Crystal; System; Method; Remark; d(Ta–N) between the attacked and leaving atoms [Å]; Distance between the attacked Ta and the Br of the molecule [Å]; Br–H distance (Br from the molecule, H the transferred atom) [Å]; Distance between the leaving-group nitrogen and the transferring hydrogen [Å]
amorphous phase of Ta3N5; reaction Ta-N + HBr → Ta-Br + H-N of one molecule with one Ta-N bond, at one 2.12 Å bond picked as typical, with the attacked Ta bonded to 6 N, and the leaving N to 4 Ta at angles of 88°, 99° and 171° to the bond, with the molecule beside it, before it reacts; r2SCAN+rVV10; "a learned potential made the glass; other bonds change too"; 2.17; 2.57; 1.46; 2.54